| formula | system | theory | remark | removal energy at the easiest site found, with any ligands taken from the surface [eV] |
|---|---|---|---|---|
| N-covered Mo(100) at a coverage of 7.6 N atoms/nm², starting from the clean surface | removal of one surface atom as Mo(g), 0.79 nm² surface cell | rev-vdW-DF2//r2SCAN+rVV10 | not checked against measurements; an upper bound; r2SCAN+rVV10's magnetism here may be an artefact | 7.07 |
| bare InP(110) following fluorine adsorption, 8.2 × 10¹⁴ cm⁻² F added | removal of one surface atom as PF3(g), 1.47 nm² surface cell | rev-vdW-DF2//r2SCAN+rVV10 | not checked against measurements; a rebuilt layer, which a real surface needn't reach; an upper bound | 1.02 |
| AlN(10-10), with one NH2 on each top Al and one H on each top N, after adsorbing 4.3 HF per nm² | removal of one surface atom as NH3(g), 0.93 nm² surface cell | rev-vdW-DF2//r2SCAN+rVV10 | not checked against measurements; an upper bound | 0.49 |
| Ge(100) slab with HF uptake of 6.3 molecules per square nanometre, built from the bare p(2×2) surface with buckled dimers | removal of one surface atom as GeF4(g), 1.28 nm² surface cell | HSE06//r2SCAN+rVV10 | not checked against measurements; a rebuilt layer, which a real surface needn't reach; an upper bound | 2.45 |
| Si(100)-(2×1) passivated with one H per dimer atom (two per dimer) at an adsorbed HCl coverage of 5.1 per nm² | removal of one surface atom as SiCl3(g), 1.18 nm² surface cell | RPBE//r2SCAN+rVV10 | not checked against measurements; a rebuilt layer, which a real surface needn't reach; an upper bound | 2.26 |
| amorphous HfO$_2$ with 6.7 Br per nm² put in place of OH, relative to a starting surface with 6.7 OH per nm² | removal of one surface atom as HfBr4(g), 1.20 nm² surface cell | HSE06//r2SCAN+rVV10 | not checked against measurements; a rebuilt layer, which a real surface needn't reach; an upper bound; one patch of a glass that a learned potential made | 2.49 |
| reconstructed, F-bearing fluorinated monoclinic ZrO$_2$(-111) surface with 6.0 HF adsorbed per nm² | removal of one surface atom as ZrF4(g), 1.33 nm² surface cell | r2SCAN+rVV10 | not checked against measurements; a rebuilt layer, which a real surface needn't reach; an upper bound | 2.76 |
| HF/wz-ZnO(10-10) adsorption system (3.0 molecules nm⁻², initially bare surface) | removal of one surface atom as ZnF2(g), 1.34 nm² surface cell | rev-vdW-DF2//r2SCAN+rVV10 | not checked against measurements; an upper bound | 3.16 |
| H-covered Pd(111) at a coverage of 11.4 H atoms/nm², starting from the clean surface | removal of one surface atom as Pd(g), 0.79 nm² surface cell | r2SCAN+rVV10 | not checked against measurements; an upper bound; its electronic state is in doubt; r2SCAN+rVV10's magnetism here may be an artefact | 5.60 |
| H/NiSi(010) (coverage 14.2 atoms nm⁻², clean starting surface, Pnma cell with b shortest) | removal of one surface atom as Ni(g), 1.13 nm² surface cell | rev-vdW-DF2//r2SCAN+rVV10 | not checked against measurements; a rebuilt layer, which a real surface needn't reach; an upper bound; the starting surface has a lower form | 5.96 |
| GaN(0001) with 1.0 × 10¹⁴ HCl/cm² adsorbed on an initial termination of 75% Ga–OH and 25% Ga–H$_2$O | removal of one surface atom as NH3(g), 1.05 nm² surface cell | rev-vdW-DF2//r2SCAN+rVV10 | not checked against measurements; an upper bound; the polar slab has an unscreened field; the starting surface has a lower form | 1.26 |
| initially bare Cu(110), after adsorbing 5.6 F per nm² | removal of one surface atom as Cu(g), 0.72 nm² cell | RPBE//r2SCAN+rVV10 | not checked against measurements; an upper bound | 3.43 |
| 1L-MoS$_2$ after adsorption of 2.9 O/nm² | removal of one surface atom as MoO3(g), 1.40 nm² surface cell | RPBE//r2SCAN+rVV10 | not checked against measurements; an upper bound; its electronic state is in doubt; this coverage is unstable against its neighbours, or a lower structure was missed | 3.20 |
| F-covered W(110) at a coverage of 28.3 F atoms/nm², starting from the clean surface | removal of one surface atom as WF5(g), 0.85 nm² surface cell | r2SCAN+rVV10 | not checked against measurements; a rebuilt layer, which a real surface needn't reach; an upper bound | 2.06 |
| O-covered Ru(0001) at a coverage of 11.9 O atoms/nm², starting from the clean surface | removal of one surface atom as RuO3(g), 0.76 nm² surface cell | r2SCAN+rVV10 | not checked against measurements; an upper bound | 7.88 |
| initially bare Al(110), after adsorbing 13.3 F per nm² | removal of one surface atom as AlF3(g), 0.90 nm² cell | rev-vdW-DF2//r2SCAN+rVV10 | not checked against measurements; a rebuilt layer, which a real surface needn't reach; an upper bound | 2.67 |
| initially bare Ir(111), after adsorbing 23.6 H per nm² | removal of one surface atom as IrH(g), 0.76 nm² cell | r2SCAN+rVV10 | not checked against measurements; an upper bound | 6.67 |
| restructured amorphous InGaZnO$_4$ surface bearing OH groups following uptake of 3.4 HF per nm² | removal of one surface atom as H2O(g), 1.16 nm² surface cell | r2SCAN+rVV10 | not checked against measurements; a rebuilt layer, which a real surface needn't reach; an upper bound; one patch of a glass that a learned potential made | 1.28 |
| bare NiAl(110) following fluorine adsorption, 13.0 × 10¹⁴ cm⁻² F added | removal of one surface atom as NiF2(g), 0.92 nm² surface cell | r2SCAN+rVV10 | not checked against measurements; a rebuilt layer, which a real surface needn't reach; an upper bound | 7.35 |
| hydroxylated β-Ga2O3(010), with 5.8 terminal OH and 5.8 bridging OH per nm², after adsorbing 5.8 HCl per nm² | removal of one surface atom as GaCl3(g), 1.37 nm² cell | RPBE//r2SCAN+rVV10 | not checked against measurements; a rebuilt layer, which a real surface needn't reach; an upper bound | 1.00 |
| initially clean TiN(100) with 5.6 nm⁻² N exchanged for O | removal of one surface atom as NO(g), 0.71 nm² surface cell | RPBE//r2SCAN+rVV10 | not checked against measurements; an upper bound; r2SCAN+rVV10's magnetism here may be an artefact | 9.20 |
| NH$_2$/NH-terminated a-Si$_3$N$_4$ with 3.4 HCl/nm² adsorbed (rearranged structure) | removal of one surface atom as SiCl4(g), 1.16 nm² surface cell | HSE06//r2SCAN+rVV10 | not checked against measurements; a rebuilt layer, which a real surface needn't reach; an upper bound; one patch of a glass that a learned potential made | 3.72 |
| H-covered Ni(111) at a coverage of 9.6 H atoms/nm², starting from the clean surface | removal of one surface atom as Ni(g), 0.62 nm² surface cell | RPBE//r2SCAN+rVV10 | not checked against measurements; an upper bound; its electronic state is in doubt | 5.30 |
| initially bare CoSi2(111), ending in a Si-Co-Si trilayer, after adsorbing 0.9 H per nm² | removal of one surface atom as Co(g), 1.10 nm² surface cell | r2SCAN+rVV10 | not checked against measurements; an upper bound | 6.37 |